Calculated properties

compound  symmetry  case  experiment  functional  result
C₂Fe₅  #15  (001) face, 4.9 Å thick film  -  HSE06  near-Fermi-level density of states (DOS, window half-width ≈ 0.2 eV) 0.209 states/eV per atom; spin polarization ratio near the Fermi energy 1.42 %; largest atomic spin magnetic moment 2.933 μB
AgAuMn  #107  -  -  PBEsol  near-Fermi-level density of states (DOS, window half-width ≈ 0.2 eV) 0.316 states/eV per atom; average v_F 7.674 10⁵ m/s; spin polarization ratio near the Fermi energy -5.82 %; C11 140.1 GPa; C12 142.9 GPa; C13 112.8 GPa
VPd3Cu2  -  (101) film, about 13 Å thick ({301} on the underlying tetragonal axes)  -  HSE06  near-Fermi-level density of states (DOS, window half-width ≈ 0.2 eV) 0.470 states/eV per atom
AuC₂InTi₄  #187  (112̄0) face, 4.6 Å thick film  -  HSE06  near-Fermi-level density of states (DOS, window half-width ≈ 0.2 eV) 0.467 states/eV per atom
L12 MnPd₃  #221  -  MnPd3 (phase not stated): ordered moment = 4 μB (for Mn, neutron diffraction)  MVS  near-Fermi-level density of states (DOS, window half-width ≈ 0.2 eV) 0.822 states/eV per atom; spin polarization ratio near the Fermi energy -26.84 %; largest atomic spin magnetic moment 4.147 μB
BrCoFeP  #25  -  -  LDA  near-Fermi-level density of states (DOS, window half-width ≈ 0.2 eV) 0.698 states/eV per atom; average v_F 2.236 10⁵ m/s
HgSeTeZn  #31  -  -  TM  near-Fermi-level density of states (DOS, window half-width ≈ 0.2 eV) 0.023 states/eV per atom
S₃TiV  #11  -  -  r²SCAN  near-Fermi-level density of states (DOS, window half-width ≈ 0.2 eV) 0.541 states/eV per atom
AgAlZr  #189  -  -  PBEsol  near-Fermi-level density of states (DOS, window half-width ≈ 0.2 eV) 0.418 states/eV per atom; Voigt–Reuss–Hill shear modulus 56.13 GPa; Young's modulus E in the Hill approximation 146.3 GPa; C11 186.7 GPa; C12 83.16 GPa; C13 100.8 GPa
MgPt₂Ta  #123  (110) face, 8.1 Å thick film  -  HISS+SOC  near-Fermi-level density of states (DOS, window half-width ≈ 0.2 eV) 0.459 states/eV per atom
Co₂Ga₅Sr  #71  (100) face, 7.9 Å thick film  -  PBEsol  near-Fermi-level density of states (DOS, window half-width ≈ 0.2 eV) 0.696 states/eV per atom
Zr2CuZn6  -  (0001) film, about 11 Å thick (on the ordered crystal's own axes), with Ag for the outermost Zn  -  HSE06  near-Fermi-level density of states (DOS, window half-width ≈ 0.2 eV) 0.427 states/eV per atom
AlAs₂Hf₆  #189  (101̄0) face, 18.8 Å thick film  -  rev-vdW-DF2  near-Fermi-level density of states (DOS, window half-width ≈ 0.2 eV) 0.690 states/eV per atom
IrMn₃Si  #198  (001) face, 12.5 Å thick film  -  GAM  near-Fermi-level density of states (DOS, window half-width ≈ 0.2 eV) 0.856 states/eV per atom; spin polarization ratio near the Fermi energy -20.83 %; largest atomic spin magnetic moment 4.024 μB
Ti2NbC  -  (100) film, about 10 Å thick (on the ordered crystal's own axes), with Hf for the outermost Ti  -  r²SCAN  near-Fermi-level density of states (DOS, window half-width ≈ 0.2 eV) 0.880 states/eV per atom
Pt₂RhRu₃  #156  (112̄0) face, 8.1 Å thick film  -  MVS  near-Fermi-level density of states (DOS, window half-width ≈ 0.2 eV) 1.474 states/eV per atom